Calculated properties

## LuZnF5 in C2/c
r2SCAN meta-GGA results
volumetric mass density: 5.35 g cm⁻³
energy above the convex hull of competing phases: 121 meV atom⁻¹
cohesive energy: 4.96 eV atom⁻¹

## orthorhombic Th2P3S in Pmma
optB86b-vdW results
volumetric mass density: 7.56 g cm⁻³
energy above the convex hull of competing phases: -31 meV atom⁻¹
electronic density of states at the Fermi level N(EF): 0.17 per eV per atom

## orthorhombic MgAg3Ga2 in Pmmn
r2SCAN meta-GGA results
volumetric mass density: 7.88 g cm⁻³
energy above the convex hull of competing phases: 19 meV atom⁻¹
cohesive energy: 2.73 eV atom⁻¹
electronic density of states at the Fermi level N(EF): 0.26 per eV per atom

## trigonal As2Te in P-3m1
rev-vdW-DF2 results
volumetric mass density: 6.42 g cm⁻³
energy above the convex hull of competing phases: 99 meV atom⁻¹
electronic density of states at the Fermi level N(EF): 0.50 per eV per atom